[r²SCAN] B2 Nb6 Os7 Ta2 (space group Cmmm): density = 14.98 g/cm³, energy above competing phases = 61 meV/atom, cohesive energy = 7.63 eV/atom, states at Fermi level = 0.79 per eV per atom
[r²SCAN] Ti3Mn2 (space group I4/mmm): density = 5.90 g/cm³, energy above competing phases = 23 meV/atom, cohesive energy = 4.18 eV/atom, states at Fermi level = 0.79 per eV per atom
[r²SCAN] Cs1 Pt1 Rb1 (space group F-43m): density = 5.38 g/cm³, cohesive energy = 2.43 eV/atom
[r²SCAN] Cl2 Ni2 O5 Sr3 (space group I4/mmm): density = 4.90 g/cm³, energy above competing phases = 40 meV/atom, cohesive energy = 4.82 eV/atom, states at Fermi level = 0.16 per eV per atom
[r2SCAN+rVV10] As1 Mn4 Rb1 S3 (space group Amm2): density = 3.46 g/cm³, energy above competing phases = 48 meV/atom, cohesive energy = 3.97 eV/atom
[r2SCAN+rVV10] HfBe12 (space group I4/mmm): density = 4.11 g/cm³, energy above competing phases = 28 meV/atom, cohesive energy = 4.27 eV/atom, states at Fermi level = 0.19 per eV per atom
[GGA-PBE] GdYSc2O6 (space group Pmc21): density = 5.19 g/cm³, energy above competing phases = 26 meV/atom, cohesive energy = 6.99 eV/atom
[r²SCAN] Al1 Ba1 Sn1 (space group P3m1): density = 4.81 g/cm³, energy above competing phases = 10 meV/atom, cohesive energy = 3.53 eV/atom, states at Fermi level = 0.44 per eV per atom
[r²SCAN] Eu1 N2 Ti1 (space group Fd-3m): density = 7.70 g/cm³, energy above competing phases = 148 meV/atom, cohesive energy = 5.62 eV/atom, states at Fermi level = 0.50 per eV per atom
[r2SCAN+U] Cs2 F12 Li1 V3 (space group R-3m): density = 3.90 g/cm³, energy above competing phases = -13 meV/atom
[GGA-PBE] Cu1 K1 Se2 Zn1 (space group I-4m2): density = 4.68 g/cm³, energy above competing phases = 19 meV/atom, cohesive energy = 2.85 eV/atom
[r²SCAN] K2 O6 Tc1 U1 (space group P4/mbm): density = 6.28 g/cm³, energy above competing phases = 62 meV/atom, cohesive energy = 5.51 eV/atom, states at Fermi level = 0.37 per eV per atom
[r2SCAN+rVV10] Li5 S4 Tl1 (space group P-3m1): density = 3.32 g/cm³, energy above competing phases = 37 meV/atom, cohesive energy = 3.45 eV/atom
[GGA-PBE] Ir1 Si1 Ta1 (space group F-43m): density = 12.66 g/cm³, cohesive energy = 7.40 eV/atom
[r²SCAN] Ca1 F6 Li1 Ti1 (space group P-31c): density = 3.06 g/cm³, energy above competing phases = 6 meV/atom, cohesive energy = 5.25 eV/atom
[r2SCAN+rVV10] Rb2Eu2Po2O (space group I4/mmm): density = 6.38 g/cm³, energy above competing phases = 50 meV/atom, cohesive energy = 3.80 eV/atom, states at Fermi level = 0.05 per eV per atom
[r2SCAN+rVV10] Cu1 Li1 Te1 (space group F-43m): density = 5.57 g/cm³, energy above competing phases = 84 meV/atom, cohesive energy = 3.29 eV/atom
[r2SCAN+rVV10] Bi2 O6 U1 (space group P-3m1): density = 10.09 g/cm³, energy above competing phases = 7 meV/atom, cohesive energy = 5.40 eV/atom
[r²SCAN] Br6 Cs2 Li1 Sc1 (space group Fm-3m): density = 4.12 g/cm³, energy above competing phases = 8 meV/atom, cohesive energy = 3.51 eV/atom
[r2SCAN+U] Mn1 Mo2 O7 (space group P63/m): density = 3.04 g/cm³, energy above competing phases = 29 meV/atom
[r²SCAN] B2 Be2 Hf1 Ta1 (space group P63/mmc): density = 10.52 g/cm³, cohesive energy = 6.41 eV/atom, states at Fermi level = 0.23 per eV per atom
[HSE06] Co2 La2 O5 (space group Ima2): density = 6.44 g/cm³
[r²SCAN] C1 Cu1 F1 K1 O3 (space group Pmc21): density = 3.35 g/cm³, energy above competing phases = -18 meV/atom, cohesive energy = 4.82 eV/atom
[GGA-PBE] CsSnI3 (space group Pnma): density = 4.44 g/cm³, energy above competing phases = -19 meV/atom, cohesive energy = 2.53 eV/atom
[r²SCAN] Li5 Mn6 N6 (space group C222): density = 4.03 g/cm³, cohesive energy = 3.82 eV/atom, states at Fermi level = 0.273 per eV per atom
[r²SCAN] K2 Mg1 Pb1 (space group Cmcm): density = 3.22 g/cm³, energy above competing phases = -52 meV/atom, cohesive energy = 1.80 eV/atom
[r²SCAN] Co4 Mn3 Sn1 (space group Im-3m): density = 8.71 g/cm³, cohesive energy = 4.06 eV/atom, states at Fermi level = 0.50 per eV per atom
[r²SCAN] Au2 Ga1 Mn1 (space group I4/mmm): density = 13.07 g/cm³, energy above competing phases = 60 meV/atom, cohesive energy = 3.45 eV/atom, states at Fermi level = 0.25 per eV per atom
[r²SCAN] Hf1 Pt5 Sc2 Zr2 (space group Cmcm): density = 12.58 g/cm³, cohesive energy = 6.66 eV/atom, states at Fermi level = 0.63 per eV per atom
[r2SCAN+rVV10] Nd2 Se1 Si1 (space group I41/amd): density = 6.05 g/cm³, energy above competing phases = 17 meV/atom, states at Fermi level = 0.18 per eV per atom
[r²SCAN] βII-Li2ZnSiO4: density = 3.54 g/cm³, energy above competing phases = -36 meV/atom, cohesive energy = 5.08 eV/atom
[GGA-PBE] Cs3 Na1 Te1 (space group Pm-3m): density = 2.21 g/cm³, cohesive energy = 1.66 eV/atom